DFT results

Q: What does GGA-PBEsol give for tetragonal Mg2Hg3S4Se [I-4m2]?
A: The ΘD (elastic) is 192.9 K.

Task: estimate the GGA-PBEsol result for monoclinic Mg-Cd-Sc-Al compound MgCd2Sc6Al3 [C2/m].
Answer: ΘD (elastic) 380.9 K

Q: What does GGA-PBEsol give for orthorhombic V-In compound V3In [Cmcm] (fixed V3Al cell)?
A: The ΘD (elastic) is 438.1 K.

Q: What does GGA-PBEsol give for CoSc2O [R-3m]?
A: The ΘD (elastic) is 481.3 K.

Q: What does r²SCAN give for orthorhombic Ba-Zn-Ga compound BaZnGa2 [Cmcm]?
A: The ΘD (elastic) is 216.1 K.

Task: estimate the r²SCAN result for trigonal NaLiNb2S4 (sodium lithium niobium sulfide) [P-3m1].
Answer: ΘD (elastic) 476.6 K

Task: estimate the CHGNet 0.3.0 (machine-learned potential) result for WTiO4 [Pnna].
Answer: ΘD (elastic) 416.9 K

Q: What does r²SCAN give for β-Y2Si2O7 [C2/m]?
A: The ΘD (elastic) is 559.7 K.

Q: What does GGA-PBEsol give for rhombohedral Mg2LaBiO6 (magnesium lanthanum bismuth oxide) [R3]?
A: The ΘD (elastic) is 429.8 K.

Experiment gives TiB (Pnma) a Debye temperature of 662 K (calorimetric, traces of TiB2, low-temperature specific heat).
Task: estimate the GGA-PBEsol result for FeB-type TiB.
Answer: ΘD (elastic) 979.7 K

Task: estimate the r²SCAN result for monoclinic Ba3HfZr2P6 (barium hafnium zirconium phosphide) [C2/m].
Answer: ΘD (elastic) 337.7 K

Q: What does GGA-PBEsol give for Cs2MgSnSe4 [I-42m]?
A: The ΘD (elastic) is 159.1 K.

Task: estimate the GGA-PBEsol result for monoclinic Rb2MgZn2S4 (rubidium magnesium zinc sulfide) [C2/m].
Answer: ΘD (elastic) 277.1 K

Q: What does GGA-PBEsol give for monoclinic Sc6Se5 (scandium selenide) [C2/m]?
A: The ΘD (elastic) is 337.4 K.

Q: What does GGA-PBEsol give for orthorhombic Hf-Mo compound HfMo5 [Cmmm]?
A: The ΘD (elastic) is 406.0 K.

Q: What does vdW-DF2 give for trigonal BaPb2Te3 (barium lead telluride) [P-3m1]?
A: The ΘD (elastic) is 164.9 K.

Task: estimate the SevenNet-0 (machine-learned potential) result for monoclinic In3AlP2Sb2 [Cm].
Answer: ΘD (elastic) 200.7 K

Q: What does r²SCAN give for tetragonal Mg-Sc-Ru compound MgSc2Ru [P4/mmm]?
A: The ΘD (elastic) is 366.0 K.

Task: estimate the SevenNet-0+D3(BJ) (machine-learned potential) result for orthorhombic Ga4BAs2Sb3 [Imm2].
Answer: ΘD (elastic) 211.6 K

Task: estimate the GGA-PBEsol result for orthorhombic Zr-Ti-W-Bi compound Zr4Ti2WBi [Amm2].
Answer: ΘD (elastic) 238.8 K

Task: estimate the GGA-PBEsol result for monoclinic Pd-Pt compound Pd6Pt [C2/m].
Answer: ΘD (elastic) 282.7 K

Task: estimate the GGA-PBEsol result for hexagonal NbSe (niobium selenide) [P6_3/mmc].
Answer: ΘD (elastic) 411.4 K

Task: estimate the GGA-PBEsol result for Cd2SSe [P3m1].
Answer: ΘD (elastic) 195.8 K

Q: What does HSE give for orthorhombic AlO (aluminum oxide) [Imm2]?
A: The ΘD (elastic) is 604.5 K.

Task: estimate the MACE-MPA-0 (machine-learned potential) result for orthorhombic InB4P4Sb [Imm2].
Answer: ΘD (elastic) 379.9 K

Task: estimate the r²SCAN result for LiAgScAlS4 [I-4].
Answer: ΘD (elastic) 273.5 K

Q: What does PET-OMat-S (machine-learned potential) give for YAgAl [C2/m]?
A: The ΘD (elastic) is 282.0 K.

Q: What does GGA-PBEsol give for monoclinic Hg2GaAlCl4 (mercury gallium aluminum chloride) [Cm]?
A: The ΘD (elastic) is 107.6 K.

Q: What does GGA-PBEsol give for monoclinic LiScTiCoCu2Al3 [Pm]?
A: The ΘD (elastic) is 452.4 K.

Task: estimate the r²SCAN result for tetragonal Sc-Pd-Cu compound Sc2PdCu [P4/mmm].
Answer: ΘD (elastic) 332.5 K

Task: estimate the PET-MAD-S 1.6+D3(BJ) (machine-learned potential) result for monoclinic InSiGe2C3N [Pm].
Answer: ΘD (elastic) 675.6 K

Task: estimate the DFT-LDA result for Rb2InH5 [P4/mmm].
Answer: ΘD (elastic) 248.1 K